* tetragonal Hf2TiAgC [No. 123]: r²SCAN wavelength (dip in reflectance) 560 nm, reflectance (dip in reflectance) 45 %
* hexagonal YRh2 [No. 194]: r²SCAN wavelength (dip in reflectance) 460 nm, reflectance (dip in reflectance) 58 %
* ZrNiIn5 [P4/mmm]: r²SCAN wavelength (dip in reflectance) 610 nm, reflectance (dip in reflectance) 55 %
* La8Ge3AsTe4 [R-3m]: r²SCAN+rVV10 wavelength (dip in reflectance) 630 nm, reflectance (dip in reflectance) 30 %
* Ba5Mg4In [P4/mmm]: r²SCAN wavelength (dip in reflectance) 700 nm, reflectance (dip in reflectance) 49 %
* orthorhombic ScRu [No. 74]: r²SCAN wavelength (dip in reflectance) 450 nm, reflectance (dip in reflectance) 52 %
* orthorhombic Hf3PN6 [No. 36]: r²SCAN wavelength (dip in reflectance) 480 nm, reflectance (dip in reflectance) 18 %
* orthorhombic YIrSi2 [No. 71]: r²SCAN wavelength (dip in reflectance) 460 nm, reflectance (dip in reflectance) 37 %